First-principles data

binary-encounter-Bethe (BEB) theory on Hartree-Fock orbitals with an ωB97M-V threshold gives gaseous SiH2ClI (name: chloroiodosilane) (remark: not checked against measurements) a total electron ionization cross section at 70 eV of 11.9 Å², a total electron ionization cross section at 100 eV of 11.1 Å², a total electron ionization cross section at 200 eV of 8.20 Å², a total electron ionization cross section at 500 eV of 4.55 Å² and a total electron ionization cross section at 1000 eV of 2.69 Å².